Crystal  Case  Method  Remark  Result
vacant O site near the boundary between non-crystalline La2O3 and non-crystalline HfO2  within a-HfO2, 5.2 Å beyond interface 2, first shell of 3 Hf  DFT-HSE06  one site in one model; not converged with the cell's size; this method missed its lab check  effective correlation energy U (charge -1) 0.23 eV
interstitial H near the Si(001)/SiO2 interface  d = 0.6 Å from interface 1 into a-SiO2, bonding: 2 Si (q = +1), 1 Si (q = -1)  HISS  one site in one model; its rebonding leaves an atom further out short of a bond; its depth differs with its charge; the same calculation in HSE06 missed its lab check  effective correlation energy U (charge 0) -0.03 eV
oxygen interstitial close to the amorphous HfO2/amorphous Al2O3 interface  a-Al2O3 side, 5.5 Å from interface 1, nearest neighbors 1 Al and 1 O (q = +1), 3 Al (q = -2)  HISS  one site in one model; not converged with the cell's size; the same calculation in HSE06 missed its lab check  effective correlation energy U (charge -1) -0.21 eV
O interstitial in amorphous In-Ga-Zn-O (In:Ga:Zn = 2:1:1)  site where it relaxes to a peroxide ion in the 0 charge state, with one O coordinated to In at 2.12 and 2.22 Å and the other to Zn at 2.01 Å and In at 2.16 Å  DFT-r2SCAN  a learned potential made the glass; not checked against measurements, and a related check on crystals missed; a single hole may be bound too weakly; one site in one model  effective correlation energy U -0.51 eV
V_Si near the interface in SiO2/4H-SiC model 3, with SiO2 on both polar faces  in 4H-SiC at 0.6 Å from interface 1, the Si-face (0001) side contacting SiO2, (3C, 1O)-coordinated site  DFT-HSE06  one site in one model; includes a wider rearrangement of the stack; this method missed its lab check  effective correlation energy U (charge -2) 0.86 eV; effective correlation energy U (charge -3) 0.63 eV
an N vacancy near the interface of pseudomorphic Al0.5Ga0.5N on GaN(0001)  4.1 Å into the Al0.5Ga0.5N from interface 2, the N face, (000-1), of GaN against Al0.5Ga0.5N, at a site bonded to 2 Al + 2 Ga  TASK  one site in one model; the same calculation in HSE06 missed its lab check  effective correlation energy U (charge +2) -0.18 eV; effective correlation energy U (charge +1) 2.99 eV; effective correlation energy U (charge 0) 0.31 eV
Ga at the As site near the cation-terminated In0.5Ga0.5As(001) interface with Al2O3 on top  in In0.5Ga0.5As, 4.7 Å from Al2O3/In0.5Ga0.5As interface 2, lower cation-terminated In0.5Ga0.5As(001) face, site coordinated by 2 Ga and 2 In  HISS  one site in one model; not converged with the cell's size; the same calculation in HSE06 missed its lab check  effective correlation energy U (charge +1) 0.20 eV; effective correlation energy U (charge 0) 0.46 eV; effective correlation energy U (charge -1) 0.36 eV
vacant O site near the boundary between non-crystalline ZrO2 and non-crystalline Al2O3  within a-Al2O3, 5.2 Å beyond interface 1, first shell of 3 Al  DFT-HSE06  one site in one model; a nearby site is lower; a lower state of another sort isn't counted; a lower structure may be missing; this method missed its lab check  effective correlation energy U (charge +1) -0.43 eV
a Ga vacancy near the interface of Al2SiO5 on GaN(0001)  0.8 Å into the GaN from interface 1, the Ga face, (0001), of GaN against Al2SiO5, at a site bonded to 3 N + 1 O  DFT-r2SCAN  one site in one model; the defect moves or rebonds away from this site; includes a wider rearrangement of the stack; not converged with the cell's size; the same calculation in HSE06 missed its lab check  effective correlation energy U (charge +3) 1.38 eV; effective correlation energy U (charge +2) -0.15 eV
Si vacancy defect near the (001) Si/Si2N2O interface  site with 4 bonded Si neighbours, 3.5 Å into Si from interface 2  HISS  one site in one model; a nearby site is lower; a lower state of another sort isn't counted; includes a wider rearrangement of the stack; the carrier is trapped on other atoms nearby; its rebonding leaves an atom further out short of a bond; not converged with the cell's size; the same calculation in HSE06 missed its lab check  effective correlation energy U (charge 0) 0.19 eV
N-on-O substitutional defect near the amorphous HfO2/amorphous InGaZn4O7 heterointerface  site with 1 Ga and 3 Zn neighbors in amorphous InGaZn4O7, 2.9 Å away from interface 2  TASK  one site in one model; includes a wider rearrangement of the stack; not converged with the cell's size; its depth differs with its charge; the same calculation in HSE06 missed its lab check  effective correlation energy U (charge +4) 1.20 eV; effective correlation energy U (charge +3) -0.02 eV; effective correlation energy U (charge +2) -0.12 eV; effective correlation energy U (charge +1) 0.26 eV; effective correlation energy U (charge 0) -0.25 eV
Al vacancy near the interface of a SiO2 layer on the polar faces of Al0.25Ga0.75N  5.9 Å into the Al0.25Ga0.75N from interface 1, the metal face, (0001), of Al0.25Ga0.75N against SiO2, site bonded to 4 N  HISS  one site in one model; not converged with the cell's size; an unsure charge correction; a broken-symmetry spin state; the same calculation in HSE06 missed its lab check  effective correlation energy U (charge -1) 0.61 eV
an O vacancy near the interface of Al2O3 on In-terminated InAs(001)  3.2 Å into the amorphous Al2O3 from interface 2, the lower cation-terminated (001) face of InAs against Al2O3, at a site bonded to 3 Al  HISS  one site in one model; includes a wider rearrangement of the stack; a nearby site is lower; a lower state of another sort isn't counted; a lower structure may be missing; the same calculation in HSE06 missed its lab check  effective correlation energy U (charge +1) -2.76 eV
Te on Si's site near the interface of pseudomorphic Si0.75Ge0.25 on Si(001)  2.0 Å into the Si from interface 1, at a site bonded to 4 Si  DFT-HSE06  one site in one model; this method missed its lab check  effective correlation energy U (charge +1) 0.25 eV
nitrogen interstitial close to the amorphous Al2O3/amorphous InGaZn4O7 interface  d = 1.7 Å into a-InGaZn4O7 (interface 1), coordination 1 Al + 2 O for charge +3 and 1 O + 3 Zn for charge -1  HISS  one site in one model; not converged with the cell's size; its depth differs with its charge; the same calculation in HSE06 missed its lab check  effective correlation energy U (charge +2) 1.69 eV; effective correlation energy U (charge +1) -0.82 eV
N-on-O substitutional defect near the amorphous Al2O3/amorphous InGa3Zn2O8 heterointerface  site with 2 Al and 1 Ga neighbors in amorphous Al2O3, 1.8 Å away from interface 1  DFT-r2SCAN  one site in one model; includes a wider rearrangement of the stack; not converged with the cell's size; the same calculation in HSE06 missed its lab check  effective correlation energy U (charge +2) 0.71 eV
N substituting for O near the interface of SiO2 on Si3N4  within a-Si3N4, 0.3 Å beyond interface 2, first shell of 2 Si  TASK  one site in one model; the same calculation in HSE06 missed its lab check  effective correlation energy U (charge 0) 1.31 eV
O vacancy near the interface of Hf0.5Zr0.5O2 on SiO2 on Si(001)  interface 4 between the lower (001) face of Si and amorphous SiO2, 1.3 Å into the SiO2, 2 Si nearest neighbours  HISS  one site in one model; the same calculation in HSE06 missed its lab check  effective correlation energy U (charge +1) -0.98 eV
interstitial O near the interface of non-crystalline Al2O3 on β-Ga2O3(-201)  0.7 Å into the β-Ga2O3 from interface 1, bonded to 3 Ga at charge +1, bonded to 3 Ga at charge -2  DFT-HSE06  one site in one model; the defect moves or rebonds away from this site; its depth differs with its charge; this method missed its lab check  effective correlation energy U (charge 0) 2.55 eV
interstitial O near the Si(001)/HfO2 interface  0.6 Å into the Si from interface 2, the lower (001) face of Si against HfO2, bonded to 2 Si at charge 0, bonded to 1 Hf + 1 Si at charge -2  HISS  one site in one model; includes a wider rearrangement of the stack; its rebonding leaves an atom further out short of a bond; the defect moves or rebonds away from this site; its depth differs with its charge; the same calculation in HSE06 missed its lab check  effective correlation energy U (charge -1) -0.46 eV
In-for-P substitution near the interface of pseudomorphic In0.5Ga0.5As on InP(001)  5.2 Å inside the InP layer from interface no. 1, 4-fold In coordination  DFT-HSE06  one site in one model; this method missed its lab check  effective correlation energy U (charge 0) 0.33 eV; effective correlation energy U (charge -1) 0.41 eV
a Si vacancy near the interface of SiO2 on Si0.75Ge0.25(110) strained to Si  0.8 Å into the Si0.75Ge0.25 from interface 1, at a site bonded to 1 O + 3 Si  TASK  one site in one model; includes a wider rearrangement of the stack; a charge may be bound only by the small cell; the same calculation in HSE06 missed its lab check  effective correlation energy U (charge 0) 0.63 eV; effective correlation energy U (charge -1) 0.84 eV
interstitial Si near the interface of Si4O5N2 on Si(001)  1.6 Å into the Si from interface 1, bonded to 1 N + 1 O + 1 Si at charge +2, bonded to 2 Si at charge -1  DFT-r2SCAN  one site in one model; the defect moves or rebonds away from this site; its depth differs with its charge; the same calculation in HSE06 missed its lab check  effective correlation energy U (charge +1) -1.20 eV; effective correlation energy U (charge 0) 2.61 eV
In-on-Hf substitutional defect near the amorphous HfO2/amorphous InGaZnO4 heterointerface  within a-HfO2, 0.4 Å beyond interface 1, first shell of 6 O  TASK  one site in one model; includes a wider rearrangement of the stack; involves a charge at which the stack's own anions bond to each other; not converged with the cell's size; the same calculation in HSE06 missed its lab check  effective correlation energy U (charge 0) -0.16 eV
O_i near the o-Hf0.5Zr0.5O2(100)/a-SiO2 interface  located 0.8 Å inside the amorphous SiO2 layer from interface 2, coordinated by 1 O + 1 Si at charge +2 and by 1 Hf + 2 Si at charge -2  DFT-HSE06  one site in one model; this method missed its lab check  effective correlation energy U (charge 0) 1.89 eV
P_In near the Al2O3/In-terminated InP(001) interface  8.6 Å into the InP from interface 2, the lower cation-terminated (001) face of InP against Al2O3, at a site bonded to 4 P  DFT-HSE06  one site in one model; this method missed its lab check  effective correlation energy U (charge 0) 0.67 eV
interstitial O near the interface of orthorhombic HfO2(100) on amorphous SiO2  4.8 Å into the amorphous SiO2 from interface 1, bonded to 2 Si at charge 0, bonded to 2 Si at charge -2  DFT-HSE06  one site in one model; the defect moves or rebonds away from this site; its depth differs with its charge; this method missed its lab check  effective correlation energy U (charge -1) -0.66 eV